{"formula": "the 180° domain wall on (11-20) in wurtzite AgI", "case": "the armchair inversion boundary, at +3% biaxial strain across the polar axis", "xc": "PBEsol", "remark": "not checked against measurements", "domain wall formation energy per unit area [mJ/m²]": 33.4, "domain-wall motion barrier per unit wall area [mJ/m²]": 31.0, "polarization jump across the domain wall [μC/cm²]": 39.2}
{"formula": "the 180° domain wall on (010) in polar orthorhombic (Pca21) ZrO2", "case": "with the tetragonal pattern reversed and the polar layers in register, which is locally Pbca, at -3% biaxial strain across the polar axis", "xc": "LDA on r2SCAN+rVV10 geometries", "remark": "not checked against measurements", "domain wall formation energy per unit area [mJ/m²]": -75, "barrier for the whole wall to move one step with oxygen crossing the cation plane [mJ/m²]": 162.3}
{"formula": "180° domain wall on (010) in polar orthorhombic (Pca21) Hf0.750Ce0.250O2", "case": "tetragonal pattern in antiphase across the wall, in-register polar layers, local Pbca (space group 61) arrangement, 168-site random-alloy model, one configuration only", "xc": "r2SCAN on r2SCAN+rVV10 geometries", "remark": "not checked against measurements", "domain wall formation energy per unit area [mJ/m²]": -4, "mean barrier for the wall to move one step, held flat (with oxygen crossing the cation plane) [mJ/m²]": 369}
{"formula": "(10-10) 180° domain wall in wurtzite SiC", "case": "zigzag IDB*, -4% biaxial strain in the c-plane", "xc": "LDA on r2SCAN+rVV10 geometries", "remark": "not checked against measurements", "domain wall formation energy per unit area [mJ/m²]": 595.9}
{"formula": "(10-10) 180° domain wall in wurtzite Al0.917Sc0.083N", "case": "zigzag IDB* wall, 1 random configuration, cell size 216 sites", "xc": "r2SCAN+rVV10", "remark": "not checked against measurements", "domain wall formation energy per unit area [mJ/m²]": 214, "average domain wall migration barrier per unit area for a one-step advance of a flat wall [mJ/m²]": 512}
{"formula": "(21-30) 180° domain wall in wurtzite Al0.500Sc0.500N", "case": "stepped IDB* (a kink each 2½ cells), propagating through movement of those kinks, one randomly drawn configuration (216 sites)", "xc": "PBEsol on r2SCAN+rVV10 geometries", "remark": "not checked against measurements", "domain wall formation energy per unit area [mJ/m²]": 147}
{"formula": "180° domain wall on (010) in polar orthorhombic (Pca21) HfO2", "case": "with the tetragonal pattern kept and the polar layers in register", "xc": "HSE06 on r2SCAN+rVV10 geometries", "remark": "not checked against measurements", "domain wall formation energy per unit area [mJ/m²]": 365.4, "rigid-wall hopping barrier for one step, O staying in its cation tetrahedron [mJ/m²]": 72.7}
{"formula": "(21-30) 180° domain wall in wurtzite CdS", "case": "IDB* inversion domain boundary, kinks every 2½ unit cells, wall step by motion of these kinks", "xc": "LDA on r2SCAN+rVV10 geometries", "remark": "not checked against measurements", "domain wall formation energy per unit area [mJ/m²]": 140.9, "domain-wall motion barrier per unit wall area [mJ/m²]": 73.3}
{"formula": "180° domain wall on (010) in polar orthorhombic (Pca21) Hf0.5Zr0.5O2", "case": "with the tetragonal pattern reversed and the polar layers in register, which is locally Pbca, cations ordered in planes that alternate along c, at -3% biaxial strain across the polar axis", "xc": "HSE06 on r2SCAN+rVV10 geometries", "remark": "not checked against measurements", "domain wall formation energy per unit area [mJ/m²]": -71, "barrier for the whole wall to move one step with oxygen crossing the cation plane [mJ/m²]": 197.9}
{"formula": "(21-30) 180° domain wall in wurtzite AlN", "case": "IDB* structure, kink-kink separation 2.5 cells, kink-mediated wall motion using the existing kinks, ε_biax = +4% (⊥ polar axis)", "xc": "r2SCAN", "remark": "not checked against measurements", "domain wall formation energy per unit area [mJ/m²]": 226.4, "domain-wall motion barrier per unit wall area [mJ/m²]": 130.8, "polarization jump across the domain wall [μC/cm²]": 232.7}
{"formula": "(11-20) 180° domain wall in wurtzite ZnO", "case": "armchair inversion domain boundary, +1% biaxial strain perpendicular to the c axis", "xc": "HSE06 on r2SCAN+rVV10 geometries", "remark": "not checked against measurements", "domain wall formation energy per unit area [mJ/m²]": 157, "domain-wall motion barrier per unit wall area [mJ/m²]": 115.8}
{"formula": "(21-30) 180° domain wall in wurtzite Al0.750Y0.250N", "case": "stepped IDB* (a kink each 2½ cells), propagating through movement of those kinks, one randomly drawn configuration (216 sites)", "xc": "LDA on r2SCAN+rVV10 geometries", "remark": "not checked against measurements; a lower form on the path isn't counted", "domain wall formation energy per unit area [mJ/m²]": 218}
{"formula": "(10-10) 180° domain wall in wurtzite ZnSe", "case": "zigzag inversion domain boundary IDB*", "xc": "HSE06 on r2SCAN+rVV10 geometries", "remark": "not checked against measurements", "domain wall formation energy per unit area [mJ/m²]": 122.5, "domain-wall motion barrier per unit wall area [mJ/m²]": 223.1}
{"formula": "the 180° domain wall on (110) in polar orthorhombic (Pca21) Hf0.75Zr0.25O2", "case": "with the tetragonal pattern kept and the polar layers shifted by half a cell, cations ordered with one Zr in each 12-atom cell", "xc": "PBEsol", "remark": "not checked against measurements", "domain wall formation energy per unit area [mJ/m²]": 396.2, "rigid-wall hopping barrier for one step, O staying in its cation tetrahedron [mJ/m²]": 32.6, "polarization step across the wall, oxygen staying in its cation tetrahedron [μC/cm²]": 108.8}
{"formula": "(11-20) 180° domain wall in wurtzite Al0.750Mg0.125Ti0.125N", "case": "armchair-type inversion domain boundary, one disorder realization with 240 sites", "xc": "LDA on r2SCAN+rVV10 geometries", "remark": "not checked against measurements", "domain wall formation energy per unit area [mJ/m²]": 259, "average domain wall migration barrier per unit area for a one-step advance of a flat wall [mJ/m²]": 207}
{"formula": "(110)-oriented 180° domain wall in tetragonal BaTiO3", "case": "-1.5% biaxial strain, ⊥ P_s", "xc": "HSE06 on r2SCAN+rVV10 geometries", "remark": "not checked against measurements", "domain wall formation energy per unit area [mJ/m²]": 22.9}
{"formula": "head-to-tail 90° domain wall on (101) in tetragonal PbTiO3", "xc": "LDA on r2SCAN+rVV10 geometries", "remark": "not checked against measurements", "domain wall formation energy per unit area [mJ/m²]": 74.3}
{"formula": "the 180° domain wall on (10-10) in wurtzite BN", "case": "the zigzag inversion boundary IDB*, at +2% biaxial strain across the polar axis", "xc": "r2SCAN+rVV10", "remark": "not checked against measurements", "domain wall formation energy per unit area [mJ/m²]": 765.3, "domain-wall motion barrier per unit wall area [mJ/m²]": 1582.1, "E_c for barrierless motion of the whole domain wall (0 K) [MV/cm]": 67, "polarization jump across the domain wall [μC/cm²]": 414.2}
{"formula": "(10-10) 180° domain wall in wurtzite Al0.741Ca0.130Si0.130N", "case": "zigzag IDB* wall, 1 random configuration, cell size 216 sites", "xc": "HSE06 on r2SCAN+rVV10 geometries", "remark": "not checked against measurements", "domain wall formation energy per unit area [mJ/m²]": 154, "average domain wall migration barrier per unit area for a one-step advance of a flat wall [mJ/m²]": 598}
{"formula": "(21-30) 180° domain wall in wurtzite CuI", "case": "IDB* inversion domain boundary, kinks every 2½ unit cells, wall step by motion of these kinks", "xc": "LDA on r2SCAN+rVV10 geometries", "remark": "not checked against measurements; a lower form on the path isn't counted", "domain wall formation energy per unit area [mJ/m²]": 19.1, "domain-wall motion barrier per unit wall area [mJ/m²]": 54.9}
{"formula": "(11-20) 180° domain wall in wurtzite GaN", "case": "armchair inversion domain boundary, -1% biaxial strain perpendicular to the c axis", "xc": "r2SCAN", "remark": "not checked against measurements", "domain wall formation energy per unit area [mJ/m²]": 398.1, "domain-wall motion barrier per unit wall area [mJ/m²]": 340.5, "polarization jump across the domain wall [μC/cm²]": 275.1}
{"formula": "the 180° domain wall on (31-40) in wurtzite LiI", "case": "an IDB* with a kink every 3½ cells, whose step moves those kinks, at +3% biaxial strain across the polar axis", "xc": "r2SCAN+rVV10", "remark": "not checked against measurements", "domain wall formation energy per unit area [mJ/m²]": 22, "domain-wall motion barrier per unit wall area [mJ/m²]": 10.6, "E_c for barrierless motion of the whole domain wall (0 K) [MV/cm]": 8.6, "polarization jump across the domain wall [μC/cm²]": 39.7}
{"formula": "(11-20) 180° domain wall in wurtzite Al0.333Sc0.333Ga0.333N", "case": "armchair-type inversion domain boundary, one disorder realization with 240 sites", "xc": "PBEsol on r2SCAN+rVV10 geometries", "remark": "not checked against measurements", "domain wall formation energy per unit area [mJ/m²]": 193, "average domain wall migration barrier per unit area for a one-step advance of a flat wall [mJ/m²]": 180}
{"formula": "(10-10) 180° domain wall in wurtzite Ga0.630Sc0.370N", "case": "zigzag IDB* wall, 1 random configuration, cell size 216 sites", "xc": "LDA on r2SCAN+rVV10 geometries", "remark": "not checked against measurements", "domain wall formation energy per unit area [mJ/m²]": 193, "average domain wall migration barrier per unit area for a one-step advance of a flat wall [mJ/m²]": 301}